crystal  space group  functional  remark  mixing energy relative to Li4InVO6 and Na4InVO6 in the Cm structure [meV/atom]
triclinic Na3LiInVO6  #1  PBE+U  doubtful: it includes the strain energy of another functional's geometry  25.35